otherwise bare Si(001)-2×1 with a single-atomic-layer Ge termination, reaction SiH2CH3* → SiH(CH3)* + H* (decomposition of an adsorbed fragment; the group's H moves to a surface Ge atom that is three or more bonds from its site, and its Si atom bonds to a surface Ge atom that is two bonds from its site) at the two atoms of one dimer (Ge-SiH2CH3 and Ge-H), 2.36 nm² surface cell | rev-vdW-DF2//r2SCAN+rVV10 (remark: not checked against measurements; a state with two lone dangling bonds may have a lower, spin-polarized form) | reaction energy 0.44 eV